AlB2-type YB2 by PET-OMAD-S (machine-learned potential) => ΔE_f -0.6 eV atom⁻¹